When NiIn2 in Fm-3m is calculated with MACE-MPA-0 (machine-learned potential), the highest phonon frequency at q = 0 for the cell used in the calculation is 172.9 1/cm.

When monoclinic Sb<sub>3</sub>Sr in C2/m is calculated with vdW-DF2, the V/N is 37.9 A^3/atom.

We ran PBEsol on tetragonal Cu<sub>3</sub>Rh<sub>2</sub> in I4/mmm and found that its V/N is 12.4 A^3/atom.

When tetragonal ordered Sc<sub>0.5</sub>In<sub>0.25</sub>Al<sub>0.25</sub>N in P4mm (+1.5% equibiaxial strain in (001)) is calculated with HSE06, the unit-cell parameter a is 3.209 angstrom, the cell length c is 8.715 angstrom, the mass density is 5.323 g/cm^3, the mean nearest-neighbour distance is 2.108 angstrom, the shortest bond length from In to its first coordination sphere is 2.155 angstrom and the first-shell In bond distance (max.) is 2.280 angstrom.

We ran WC on monoclinic Ag<sub>5</sub>Sn in C2 and found that its average DOS within approximately ±0.2 eV of the Fermi level is 0.283 states/eV per atom.

When tetragonal ordered Hf<sub>0.5</sub>Ti<sub>0.5</sub>Au in P4mm is calculated with HSE06, the average DOS within approximately ±0.2 eV of the Fermi level is 0.401 states/eV per atom and the average Fermi velocity is 5.502 10⁵ m/s.

When orthorhombic Pt<sub>3</sub>Rh in Pmmm is calculated with r2SCAN, the theoretical bandgap is 0.00 eV.

When W3Mo3Rh2 in P-4m2 is calculated with r2SCAN, the E<sub>f</sub> is 0.14 eV per atom.